## In₅As₂Sb₃ (#160)
PET-OMAD-S (machine-learned potential) results
lowest optical phonon at the zone centre (negative if imaginary): 27.00 cm⁻¹

## RbMg₂BO₃Br₂ (#155)
SevenNet-l3i5 (machine-learned potential) results
lowest optical phonon at the zone centre (negative if imaginary): 33.83 cm⁻¹

## Ba₂SrNSb (#123), fixed Ba₂SrNBi cell
DFT (LDA) results
lowest optical phonon at the zone centre (negative if imaginary): -39.04 cm⁻¹

## In3AlNP3 (Cm)
DFT-PBEsol results
lowest optical phonon at the zone centre (negative if imaginary): 53.36 cm⁻¹